formula & case & theory & remark & infrared intensity (per cell, field normal to the surface) [km/mol] \\
\hline
low-cristobalite SiO$_{2}$(101) (single-silanol coverage: 4.9 nm⁻²) & band of the antisymmetric Mo-Cl stretch of Cl bonded to Mo (one mode per cell) at the reacting site before the step O-MoCl4* + BEt3 → O-MoEtCl3* + BEt2Cl (earlier: MoCl5 binds at O-H and loses Cl as HCl), in-plane cell area of 1.6 nm² & rev-vdW-DF2 & not checked against measurements; less sure, as it couples to atoms that were held & 2.2 \\